{"formula": "low-density amorphous structure of InGaZnO4 at 5.53 grams per cubic centimetre", "case": "Zn atom (bonded to 4 O; 3.49 Å from the defect) at an O vacancy holding one H (charge +1; as H on metal; the missing O was bonded to 3 In and 1 Ga; nearest metals Ga at 1.9 Å, In at 2.3 Å, In at 2.4 Å, In at 2.5 Å and In at 3.0 Å)", "xc": "DFT-r2SCAN", "remark": "such values missed their lab check; a learned potential made the glass", "⁶⁷Zn quadrupole coupling C_Q (eQV_zz/h) [MHz]": -24.5, "electric-field-gradient (EFG) asymmetry η": 0.49}